Task: estimate the r2SCAN+rVV10//rev-vdW-DF2 result for HCOOH adsorbed on Rh(111) precovered with 1.3 acac per nm² (1.57 nm² cell, acac: acetylacetonate) (remark: the same calculation in rev-vdW-DF2 missed its lab check on clean surfaces; the slab's lower magnetic state isn't used).
Answer: adsorption energy E_ads (negative = bound) -1.05 eV